We ran transition-state theory on rev-vdW-DF2//r2SCAN+rVV10 on Mo(CO)6 adsorbed on a full inhibitor layer of HCOOH (bound by HCOOH + OH* → CHO2* + H2O; 4.1 per nm²), less one molecule per cell, on amorphous SiO2 with 4.1 OH per nm² (1.45 nm² cell, gas at 10 Pa) (remark: not checked against measurements; one patch of a glass that a learned potential made; the slab has a lower form; with estimated vibrations) and found that its log10 of the equilibrium fractional coverage of the molecular (non-dissociated) precursor state at 250 °C, ignoring its reactions is -7.7.

When MoOCl4 adsorbed on a-Al₂O₃ slab with 7.2 surface OH per nm² (1.11 nm² cell, gas at 10 Pa) is calculated with transition-state theory on optB88-vdW//r2SCAN+rVV10 (remark: not checked against measurements; includes a surface proton's move; one patch of a glass that a learned potential made; the slab has a lower form), the log10 of the equilibrium fractional coverage of the molecular (non-dissociated) precursor state at 250 °C, ignoring its reactions is -0.4.

When trimethylindium adsorbed on amorphous HfO2 with 6.7 OH per nm² (1.19 nm² cell, gas at 10 Pa) is calculated with transition-state theory on HSE06-D3(BJ)//r2SCAN+rVV10 (remark: not checked against measurements; one patch of a glass that a learned potential made), the log10 of the equilibrium fractional coverage of the molecular (non-dissociated) precursor state at 250 °C, ignoring its reactions is -1.8.

We ran transition-state theory on ωB97M-V//r2SCAN+rVV10 on HfCl4 adsorbed on a full inhibitor layer of (dimethylamino)trimethylsilane (bound by SiMe3(NMe2) + H* → SiC3H9* + C2H7N; 3.0 per nm²) on hydroxylated monoclinic ZrO₂(1̄11) with 4.5 bridging OH nm⁻² (1.33 nm² cell, gas at 10 Pa) (remark: not checked against measurements; with estimated vibrations) and found that its log10 of the equilibrium fractional coverage of the molecular (non-dissociated) precursor state at 250 °C, ignoring its reactions is -9.6.

When MoCl5 adsorbed on a full inhibitor layer of trimethoxy(propyl)silane (bound by Si(nPr)(OMe)3 → SiC5H13O2* + CH2O* + ½ H2; 2.0 per nm²), less one molecule per cell, on clean molybdenum (110) surface (1.54 nm² cell, gas at 10 Pa) is calculated with transition-state theory on r2SCAN+rVV10 (remark: not checked against measurements; with estimated vibrations), the log10 of the equilibrium fractional coverage of the molecular (non-dissociated) precursor state at 400 °C, ignoring its reactions is 0.0.

When HfCl4 adsorbed on a full inhibitor layer of butylphosphonic acid (bound by BuPO3H2 → PC4H10O3* + ½ H2; 5.4 per nm²) on bare W(110) (1.48 nm² cell, gas at 10 Pa) is calculated with transition-state theory on rev-vdW-DF2//r2SCAN+rVV10 (remark: not checked against measurements; the reference layer relaxed to a lower form; with estimated vibrations), the log10 of the equilibrium fractional coverage of the molecular (non-dissociated) precursor state at 250 °C, ignoring its reactions is -9.6.

When TiCl4 adsorbed on a full inhibitor layer of acetylacetone (enol) (bound by Hacac → C5H7O2* + ½ H2; 2.5 per nm²) on bare Ru(0001) (1.57 nm² cell, gas at 10 Pa) is calculated with transition-state theory on rev-vdW-DF2//r2SCAN+rVV10 (remark: not checked against measurements; with estimated vibrations), the log10 of the equilibrium fractional coverage of the molecular (non-dissociated) precursor state at 250 °C, ignoring its reactions is -6.7.

We ran transition-state theory on optB88-vdW//r2SCAN+rVV10 on bis(ethylcyclopentadienyl)ruthenium adsorbed on a full inhibitor layer of benzoic acid (bound by PhCOOH + NH2* → C7H5O2* + NH3; 4.3 per nm²), less one molecule per cell, on amorphous Si₃N₄ with surface densities of 4.3 NH₂ and 4.3 NH per nm² (1.16 nm² cell, gas at 10 Pa) (remark: not checked against measurements; one patch of a glass that a learned potential made; the slab has a lower form; with estimated vibrations) and found that its log10 of the equilibrium fractional coverage of the molecular (non-dissociated) precursor state at 250 °C, ignoring its reactions is -5.1.

We ran transition-state theory on rev-vdW-DF2//r2SCAN+rVV10 on octylphosphonic acid adsorbed on clean copper (111) surface (1.48 nm² cell, gas at 10 Pa) (remark: this method missed its lab check on desorption; crowded by its periodic images) and found that its log10 of the equilibrium fractional coverage of the molecular (non-dissociated) precursor state at 250 °C, ignoring its reactions is -2.4.

When RuO4 adsorbed on TiN(111), with a full layer of O in the places of the next N, and H on one O in three (0.93 nm² cell, gas at 10 Pa) is calculated with transition-state theory on rev-vdW-DF2//r2SCAN+rVV10 (remark: not checked against measurements; includes a rearrangement of the surface), the log10 of the equilibrium fractional coverage of the molecular (non-dissociated) precursor state at 250 °C, ignoring its reactions is 0.0.

When HfCl4 adsorbed on a full inhibitor layer of aniline (bound by aniline + OH* → C6H6N* + H2O; 2.7 per nm²) on amorphous MoO3 with 4.1 OH per nm² (a model of molybdenum's native oxide) (1.46 nm² cell, gas at 10 Pa) is calculated with transition-state theory on rev-vdW-DF2//r2SCAN+rVV10 (remark: not checked against measurements; one patch of a glass that a learned potential made; with estimated vibrations), the log10 of the equilibrium fractional coverage of the molecular (non-dissociated) precursor state at 250 °C, ignoring its reactions is -3.8.

We ran transition-state theory on rev-vdW-DF2//r2SCAN+rVV10 on tetrakis(dimethylamido)hafnium adsorbed on clean (111) face of CoSi₂ exposing a Si-Co-Si triple layer (1.10 nm² cell, gas at 10 Pa) (remark: not checked against measurements) and found that its log10 of the equilibrium fractional coverage of the molecular (non-dissociated) precursor state at 250 °C, ignoring its reactions is 0.0.

When MoO2Cl2 adsorbed on a full inhibitor layer of 3-hexyne (bound by hexyne → C6H9* + H*; 2.6 per nm²) on bare C54-TiSi2(001) (1.57 nm² cell, gas at 10 Pa) is calculated with transition-state theory on optB88-vdW//r2SCAN+rVV10 (remark: not checked against measurements; the slab has a lower form; with estimated vibrations), the log10 of the equilibrium fractional coverage of the molecular (non-dissociated) precursor state at 400 °C, ignoring its reactions is 0.0.

When MoO2Br2 adsorbed on amorphous Ta2O5 with 4.7 OH per nm² (1.27 nm² cell, gas at 10 Pa) is calculated with transition-state theory on ωB97M-V//r2SCAN+rVV10 (remark: not checked against measurements; includes a surface proton's move; one patch of a glass that a learned potential made; the slab has a lower form), the log10 of the equilibrium fractional coverage of the molecular (non-dissociated) precursor state at 250 °C, ignoring its reactions is -1.7.

When HfCl4 adsorbed on a full inhibitor layer of aniline (bound by aniline + OH* → C6H6N* + H2O; 4.2 per nm²), less one molecule per cell, on Cu₂O(100) slab with 5.6 bridge-bonded OH per nm² (native Cu oxide model) (1.43 nm² cell, gas at 10 Pa) is calculated with transition-state theory on HSE06-D3(BJ)//r2SCAN+rVV10 (remark: not checked against measurements; with estimated vibrations), the log10 of the equilibrium fractional coverage of the molecular (non-dissociated) precursor state at 250 °C, ignoring its reactions is -0.1.

When MoO2Cl2 adsorbed on a full inhibitor layer of butanethiol (bound by BuSH + OH* → C4H9S* + H2O; 5.2 per nm²) on a-InGaZnO₄ slab with 6.9 surface OH per nm² (1.16 nm² cell, gas at 10 Pa) is calculated with transition-state theory on rev-vdW-DF2//r2SCAN+rVV10 (remark: not checked against measurements; one patch of a glass that a learned potential made; the slab has a lower form; with estimated vibrations), the log10 of the equilibrium fractional coverage of the molecular (non-dissociated) precursor state at 400 °C, ignoring its reactions is -10.7.